First-principles data

1. amorphous InGaZnO4 of low density (4.75 g/cm³), In atom (neighbours O at 2.01, 2.03, 2.07 and 2.10 Å; nearest metal Ga at 3.30 Å; 4.75 Å from the defect) at an O vacancy holding one H (charge 0; as H on metal; the missing O was bonded to 2 In and 1 Ga; nearest metals Ga at 1.7 Å, In at 2.7 Å, Zn at 3.3 Å, Ga at 3.3 Å and In at 3.4 Å): r2SCAN (remark: a learned potential made the glass) net s spin on the atom (in its PAW sphere) 0.002 electrons, net p spin on the atom (in its PAW sphere) 0.000 electrons, net d spin on the atom (in its PAW sphere) 0.000 electrons
2. amorphous In-Ga-Zn-O (In:Ga:Zn = 1:2:1), Zn atom (neighbours O at 1.84, 1.91 and 1.99 Å; nearest metal Ga at 2.73 Å; 2.0 Å from the defect) at an O vacancy (charge +1; the missing O was bonded to 1 In, 1 Ga and 1 Zn; nearest metals In at 1.9 Å, Zn at 2.0 Å, Ga at 2.6 Å, Ga at 3.7 Å and Ga at 3.9 Å): LAK on r²SCAN geometries (remark: a learned potential made the glass; this form is never the stable one in HSE06) net s spin on the atom (in its PAW sphere) -0.007 electrons, net p spin on the atom (in its PAW sphere) 0.006 electrons, net d spin on the atom (in its PAW sphere) 0.030 electrons
3. amorphous ternary oxide containing gallium and zinc in a mole ratio of 1 to 1, O atom (neighbours Ga at 1.86 Å (which has 4 O), Ga at 1.91 Å (4 O), Zn at 1.97 Å (3 O); 2.43 Å from the defect) at an O vacancy (charge +1; the missing O was bonded to 1 Ga and 3 Zn; nearest metals Zn at 1.9 Å, Zn at 1.9 Å, Ga at 2.0 Å, Zn at 2.1 Å and Zn at 3.7 Å): HSE06 on r²SCAN geometries (remark: a learned potential made the glass; this form is never the stable one in HSE06) net s spin on the atom (in its PAW sphere) 0.010 electrons, net p spin on the atom (in its PAW sphere) 0.045 electrons
4. amorphous Ga₂O₃, H atom (no metal; nearest O at 2.28 and 2.31 Å) with the most spin in its sphere at interstitial H (charge 0; as unbonded H; nearest metals Ga at 2.4 Å, Ga at 2.4 Å, Ga at 2.5 Å, Ga at 2.7 Å and Ga at 3.0 Å): LAK on r²SCAN geometries (remark: a learned potential made the glass; this form is never the stable one in HSE06) net s spin on the atom (in its PAW sphere) 0.347 electrons